Simulation summary

aqueous [RuO2(H2O)4]²⁺, octahedral, triplet by B3LYP-D4/C-PCM with 12 explicit outer waters -> average Ru=O bond length 1.704 angstrom, average Ru–O distance to the coordinated water molecules 2.100 angstrom, mean count of donated hydrogen bonds to outer-sphere water 8, average number of HBs accepted from the outer solvating waters 1